Computed values

Compound  Method  Remark  Segregation energy from the same defect in bulk MoSi2 (negative if bound) [eV]
diffusion of the pair of substitutional As and a vacancy on Si sites along the (112)[1-10] symmetric tilt grain boundary in C11b MoSi2  PBEsol  not checked against measurements  -1.95